Simulation summary

Task: estimate the transition-state theory on rev-vdW-DF2//r2SCAN+rVV10 result for tetrakis(dimethylamido)hafnium adsorbed on a full inhibitor layer of diethyl sulfide (bound by Et2S → C4H9S* + ½ H2; 2.7 per nm²) on clean (111) facet of Cu (surface cell area 1.48 nm²) (remark: not checked against measurements; with estimated vibrations).
Answer: log10[k_des,mol (s⁻¹)] at 150 °C 12.8

Q: What does transition-state theory on ωB97M-V//r2SCAN+rVV10 give for HfCl4 adsorbed on a full inhibitor layer of 2,2,6,6-tetramethyl-3,5-heptanedione (enol) (bound by Hthd + OH* → C11H19O2* + H2O; 1.7 per nm²) on a-HfO2 (6.7 OH/nm²) (surface cell area 1.19 nm²) (remark: not checked against measurements; one patch of a glass that a learned potential made; with estimated vibrations)?
A: The log10[k_des,mol (s⁻¹)] at 150 °C is 11.3, the log10[k_des,mol (s⁻¹)] at 250 °C is 12.3 and the log10[k_des,mol (s⁻¹)] at 350 °C is 13.0.

Task: estimate the transition-state theory on r2SCAN+rVV10 result for MoCl5 adsorbed on a full inhibitor layer of octylphosphonic acid (bound by OctPO3H2 + NH2* → PC8H18O3* + NH3; 4.3 per nm²), less one molecule per cell, on amorphous Si3N4 surface with 4.3 NH2 nm⁻² and 4.3 NH nm⁻² (surface cell area 1.16 nm²) (remark: not checked against measurements; one patch of a glass that a learned potential made; the reference layer relaxed to a lower form; the slab has a lower form; with estimated vibrations).
Answer: log10[k_des,mol (s⁻¹)] at 250 °C 13.0

Task: estimate the transition-state theory on HSE06-D3(BJ)//r2SCAN+rVV10 result for tricarbonyl(trimethylenemethane)ruthenium adsorbed on a full inhibitor layer of acetic acid (bound by AcOH + OH* → C2H3O2* + H2O; 5.4 per nm²) on a-Al2O3 (7.2 OH/nm²) (surface cell area 1.11 nm²) (remark: not checked against measurements; one patch of a glass that a learned potential made; the reference layer relaxed to a lower form; the slab has a lower form; with estimated vibrations).
Answer: log10[k_des,mol (s⁻¹)] at 150 °C 12.8

Q: What does transition-state theory on HSE06-D3(BJ)//r2SCAN+rVV10 give for tricarbonyl(2,3-dimethylbutadiene)ruthenium adsorbed on a full inhibitor layer of (dimethylamino)trimethylsilane (bound by SiMe3(NMe2) + H* → SiC3H9* + C2H7N; 2.8 per nm²), less one molecule per cell, on a-SiO2 (4.1 OH/nm²) (surface cell area 1.45 nm²) (remark: not checked against measurements; one patch of a glass that a learned potential made; the slab has a lower form; with estimated vibrations)?
A: The log10[k_des,mol (s⁻¹)] at 150 °C is 11.4 and the log10[k_des,mol (s⁻¹)] at 250 °C is 12.8.

Q: What does transition-state theory on optB88-vdW//r2SCAN+rVV10 give for HfCl4 adsorbed on a full inhibitor layer of ethanol (bound by EtOH → C2H5O* + ½ H2; 5.4 per nm²) on clean (0001) facet of Co (surface cell area 1.47 nm²) (remark: not checked against measurements; it binds more strongly between the inhibitors; rates may be too high at low temperature; with estimated vibrations)?
A: The log10[k_des,mol (s⁻¹)] at 150 °C is 12.0 and the log10[k_des,mol (s⁻¹)] at 250 °C is 12.9.

Q: What does transition-state theory on ωB97M-V//r2SCAN+rVV10 give for H2 adsorbed on a full inhibitor layer of bis(dimethylamino)dimethylsilane (bound by SiMe2(NMe2)2 + H* → SiC4H12N* + C2H7N; 3.1 per nm²) on a-Ta2O5 (4.7 OH/nm²) (surface cell area 1.27 nm²) (remark: r2SCAN+rVV10 missed its lab check on layers' densities and losses; one patch of a glass that a learned potential made; the slab has a lower form)?
A: The log10[k_des,mol (s⁻¹)] at 150 °C is 11.9, the log10[k_des,mol (s⁻¹)] at 250 °C is 11.8, the log10[k_des,mol (s⁻¹)] at 350 °C is 11.7 and the log10[k_des,mol (s⁻¹)] at 450 °C is 11.6.

Q: What does transition-state theory on rev-vdW-DF2//r2SCAN+rVV10 give for tetrakis(dimethylamido)hafnium adsorbed on a full inhibitor layer of aniline (bound by aniline + OH* → C6H6N* + H2O; 3.6 per nm²) on wurtzite CoO(0001) with 5.7 bridging OH per nm² (a model of cobalt's native oxide) (1.40 nm² cell) (remark: not checked against measurements; this method nearly closes the oxide's gap; with estimated vibrations)?
A: The log10[k_des,mol (s⁻¹)] at 150 °C is 12.7.

Q: What does transition-state theory on r2SCAN+rVV10 give for tetrakis(tert-butoxo)hafnium adsorbed on a full inhibitor layer of ethanol (bound by EtOH → C2H5O* + ½ H2; 5.7 per nm²) on bare Ru(0001) (1.57 nm² cell) (remark: not checked against measurements; with estimated vibrations)?
A: The log10[k_des,mol (s⁻¹)] at 150 °C is 11.8.

Q: What does transition-state theory on optB88-vdW//r2SCAN+rVV10 give for dicarbonyl(methylcyclopentadienyl)(nitrosyl)molybdenum adsorbed on Si(100)-2×1:H, with a single H on every dimer atom (surface cell area 1.18 nm²) (remark: not checked against measurements)?
A: The log10[k_des,mol (s⁻¹)] at 150 °C is 10.3, the log10[k_des,mol (s⁻¹)] at 250 °C is 11.7 and the log10[k_des,mol (s⁻¹)] at 350 °C is 12.7.

Q: What does transition-state theory on r2SCAN+rVV10 give for tetrakis(dimethylamido)hafnium adsorbed on H-covered Si0.5Ge0.5(100)-(2×1) in which both atoms of every dimer carry one H each (surface cell area 1.22 nm²) (remark: not checked against measurements; one random arrangement of the alloy)?
A: The log10[k_des,mol (s⁻¹)] at 150 °C is 11.9.

Task: estimate the transition-state theory on r2SCAN+rVV10 result for tetrakis(tert-butoxo)hafnium adsorbed on a full inhibitor layer of acetylacetone (enol) (bound by Hacac → C5H7O2* + ½ H2; 2.7 per nm²) on clean (110) facet of W (surface cell area 1.48 nm²) (remark: not checked against measurements; with estimated vibrations).
Answer: log10[k_des,mol (s⁻¹)] at 150 °C 11.7

Q: What does transition-state theory on optB88-vdW//r2SCAN+rVV10 give for tricarbonyl(trimethylenemethane)ruthenium adsorbed on a full inhibitor layer of butanethiol (bound by BuSH + OH* → C4H9S* + H2O; 5.2 per nm²) on a-InGaZnO4 (6.9 OH/nm²) (surface cell area 1.16 nm²) (remark: not checked against measurements; one patch of a glass that a learned potential made; the slab has a lower form; with estimated vibrations)?
A: The log10[k_des,mol (s⁻¹)] at 150 °C is 10.0, the log10[k_des,mol (s⁻¹)] at 250 °C is 11.5 and the log10[k_des,mol (s⁻¹)] at 350 °C is 12.5.

Q: What does transition-state theory on rev-vdW-DF2//r2SCAN+rVV10 give for bis(ethylbenzene)molybdenum adsorbed on a full inhibitor layer of bis(dimethylamino)dimethylsilane (bound by SiMe2(NMe2)2 → SiC4H12N* + C2H6N*; 1.1 per nm²) on bare TiN(100) surface (surface cell area 1.78 nm²) (remark: not checked against measurements; a structure isn't fully relaxed; with estimated vibrations)?
A: The log10[k_des,mol (s⁻¹)] at 150 °C is 11.9.

Q: What does transition-state theory on rev-vdW-DF2//r2SCAN+rVV10 give for H2 adsorbed on a full inhibitor layer of acetylacetone (enol) (bound by Hacac + OH* → C5H7O2* + H2O; 2.8 per nm²) on Cu2O(100) with 5.6 bridging OH/nm² (model of native copper oxide) (surface cell area 1.43 nm²) (remark: r2SCAN+rVV10 missed its lab check on layers' densities and losses)?
A: The log10[k_des,mol (s⁻¹)] at 150 °C is 12.7, the log10[k_des,mol (s⁻¹)] at 250 °C is 12.6, the log10[k_des,mol (s⁻¹)] at 350 °C is 12.5 and the log10[k_des,mol (s⁻¹)] at 450 °C is 12.4.

Task: estimate the transition-state theory on optB88-vdW//r2SCAN+rVV10 result for H2 adsorbed on a full inhibitor layer of (dimethylamino)trimethylsilane (bound by SiMe3(NMe2) + H* → SiC3H9* + C2H7N; 2.7 per nm²) on amorphous WO3 with an OH density of 4.1 nm⁻², as a model of native W oxide (surface cell area 1.46 nm²) (remark: r2SCAN+rVV10 missed its lab check on layers' densities and losses; one patch of a glass that a learned potential made).
Answer: log10[k_des,mol (s⁻¹)] at 150 °C 12.6, log10[k_des,mol (s⁻¹)] at 250 °C 12.7, log10[k_des,mol (s⁻¹)] at 350 °C 12.7 and log10[k_des,mol (s⁻¹)] at 450 °C 12.7

Q: What does transition-state theory on optB88-vdW//r2SCAN+rVV10 give for GaCl3 adsorbed on a full inhibitor layer of butanethiol (bound by BuSH → C4H9S* + ½ H2; 5.9 per nm²), less one molecule per cell, on clean (110) facet of Mo (surface cell area 1.54 nm²) (remark: not checked against measurements; with estimated vibrations)?
A: The log10[k_des,mol (s⁻¹)] at 150 °C is 11.1, the log10[k_des,mol (s⁻¹)] at 250 °C is 12.1 and the log10[k_des,mol (s⁻¹)] at 350 °C is 12.7.